Calculated properties

| crystal | symmetry | functional | remark | result |
|---|---|---|---|---|
| monoclinic SnZrO4 | C2/c | r²SCAN | - | calculated lowest direct bandgap including spin-orbit interaction 4.17 eV |
| Sr2AuBi | Fm-3m | r²SCAN+rVV10 shifted to the HSE06 gap | - | α_dir(589 nm) 65 per μm; ideal PCE at 0.5 μm absorber thickness (direct transitions only) 18.5 % |
| tetragonal Rh2Ca2GeSi | P4mm | r²SCAN | - | small-sphere absorption in water over the 400–700 nm range 21 μm²/μm³; small-sphere absorption in water over the 700–1350 nm range 6.9 μm²/μm³ |
| monoclinic InAu8Ag2 | C2/m | r²SCAN | - | C11 165 GPa; C12 93.0 GPa; C13 109 GPa; C22 166 GPa; C23 107 GPa; C33 160 GPa |
| CsKMnI4 | P21/m | r²SCAN+U+rVV10 | - | total magnetic moment per atom 0.00 μ_B/atom |
| monoclinic Ga2PtMg8 | C2/m | r²SCAN | - | optical reflectivity R at 450 nm 74 %; optical reflectivity R at 550 nm 73 %; optical reflectivity R at 633 nm 71 %; optical reflectivity R at 650 nm 71 % |
| Sc3AuC | P-6 | r²SCAN | - | optical reflectivity R at 450 nm 45 %; optical reflectivity R at 550 nm 43 %; optical reflectivity R at 633 nm 46 %; optical reflectivity R at 650 nm 47 % |
| orthorhombic Sn2Ag5Ba | Immm | r²SCAN | - | heat of formation -0.17 eV/atom |
| triclinic C14H16N10O8S2 | P-1 | r²SCAN+rVV10 | - | effective mass of electrons 4.50 m_0 |
| tetragonal In3AuPd12 | P4/mmm | r²SCAN | metallic, and in good metals electrons carry most of the heat | B/G 3.91; longitudinal elastic wave velocity (v_l) 4.31 km s⁻¹; transverse sound velocity 1.88 km s⁻¹; Debye velocity 2.13 km s⁻¹; θ_Debye 252 K; minimum lattice contribution to the thermal conductivity 0.71 W m⁻¹ K⁻¹ |
| triclinic AgTeO4 | P-1 | r²SCAN shifted to the HSE06 gap | - | n(0) 2.54; optical permittivity ε_opt 6.45; refractive index at a wavelength of 589 nm 3.89; long-wavelength refractive-index anisotropy 0.878; birefringence at 589 nm 1.961; threshold energy for direct absorption of 1 per micrometer 1.99 eV |
| Cs2La2ZrSe6 | C2/m | r²SCAN+rVV10 | - | volume per atom 35.8 A^3/atom |
| tetragonal SnY2Te | P4/mmm | r²SCAN+rVV10 | - | volume per atom 29.5 A^3/atom |
| orthorhombic Pt3NbTa2 | Pmma | r²SCAN | - | small-sphere absorption in water over the 400–700 nm range 13 μm²/μm³; small-sphere absorption in water over the 700–1350 nm range 3.8 μm²/μm³ |
| trigonal Re2TlCsO8 | P-3m1 | r²SCAN+rVV10 shifted to the HSE06 gap | - | threshold energy for direct absorption of 1 per micrometer 4.87 eV; calculated optical absorption onset relative to E_g 0.09 eV; threshold energy for direct absorption of 10 per micrometer 4.88 eV; α_dir(589 nm) 0.00 per μm; ideal PCE at 0.5 μm absorber thickness (direct transitions only) 0.0 % |
| monoclinic Ca6SeS5 | C2/m | r²SCAN | - | pressure coefficient of the band gap dE_g/dP -38.3 meV/GPa; calculated ∂E_g/∂(ln V) 2.28 eV; calculated rate of change of the minimum vertical gap with the natural logarithm of volume 1.32 eV; inverse volume compressibility 59.6 GPa |
| cubic Ni21Sb2P6 | Fm-3m | r²SCAN | - | Fermi-level DOS including spin-orbit effects 0.51 per eV per atom |
| orthorhombic LiNH7B | Pnma | r²SCAN+rVV10 | - | average QTAIM atomic volume of Li 3.4 Å3; average QTAIM atomic volume of B 3.8 Å3; average QTAIM atomic volume of N 19.8 Å3; average QTAIM atomic volume of H 8.1 Å3 |
| suolunite (Ca2Si2O5(OH)2·H2O) | Fdd2 | r²SCAN | - | average QTAIM atomic volume of Ca 11.9 Å3; average QTAIM atomic volume of H 1.5 Å3; average QTAIM atomic volume of Si 2.8 Å3; average QTAIM atomic volume of O 16.1 Å3 |
| MgPdCu | Cm | r²SCAN | - | Im ε_inter at ħω = 0.5 eV 53; Im ε_inter at ħω = 0.75 eV 41; Im ε_inter at ħω = 1 eV 30; Im ε_inter at ħω = 1.25 eV 19; Im ε_inter at ħω = 1.5 eV 14; Im ε_inter at ħω = 2 eV 12 |
| tetragonal Co2TaTi | P4/mmm | r²SCAN | - | unsigned quadrupole coupling constant (QCC) of Ta 385 MHz; highest pure quadrupole resonance frequency of tantalum 82.5 MHz; Co-site V_zz -0.12 ×10²¹ V/m²; η of the EFG at Co 0.00; unsigned quadrupole coupling constant (QCC) of Co 1.18 MHz; highest pure quadrupole resonance frequency of cobalt 0.254 MHz |
| TiPdSn | P63/mmc | r²SCAN | - | (ρλ)_max (worst transport axis) 24.2 ×10⁻¹⁶ Ω m² |
| orthorhombic ZrAgDyS4 | Imma | r²SCAN | 4f levels left out | E above hull 0.0 meV atom⁻¹; theoretical density 4.92 g/cm3 |
| rhombohedral Cs2UB2O6 | R-3m | r²SCAN+U shifted to the HSE06 gap | - | threshold energy for direct absorption of 1 per micrometer 3.82 eV; calculated optical absorption onset relative to E_g 0.77 eV; threshold energy for direct absorption of 10 per micrometer 5.87 eV; α_dir(589 nm) 0.00 per μm; ideal PCE at 0.5 μm absorber thickness (direct transitions only) 0.5 % |